| compound | symmetry | system | theory | result |
|---|---|---|---|---|
| Hf2PtCaO6 | #65 | - | r2SCAN meta-GGA | bulk modulus B0 185 GPa |
| CaSr2Ge2N2 | #11 | (20-1) face | r2SCAN meta-GGA | electron work function 2.87 eV |
| VCr2BaO6 | #12 | - | r2SCAN+U | calculated Eg (direct) 1.14 eV |
| Hf5O2N5 | C2/m | - | r2SCAN meta-GGA | ρph(300 K) along the best-conducting direction (r2SCAN) 22.82 micro-ohm cm |
| KLaW2O8 (potassium lanthanum double tungstate) | #82 | - | r2SCAN meta-GGA | G-modulus 33 GPa; E 86 GPa |
| PtPdOs2Zr2Hf2Sb4 | #25 | - | r2SCAN meta-GGA | net spin moment 0.00 μB per atom |
| perovskite potassium trifluorocuprate(II) | #140 | - | r2SCAN meta-GGA | ρ_calc 4.00 g cm⁻³; ΔE vs. competing phases -32 meV atom⁻¹; energy of cohesion 3.87 eV per atom |
| WTiMg3N5 | #8 | - | r2SCAN meta-GGA | G-modulus 148 GPa; E 346 GPa |